We ran RPBE on the (10-11) surface of CaAgP [P63/mmc] (remark: relaxed again to a volume 9% larger than its try's) and found that its RPBE adsorption energy of NH is 0.60 eV. We ran RPBE on orthorhombic LiSrAs [Pnma] and found that its RPBE adsorption energy of NH is 0.90 eV.